According to DFT-LDA, the (311) surface of AuGe2 in Fm-3m (7.5 Å film) has a work function of 4.72 eV.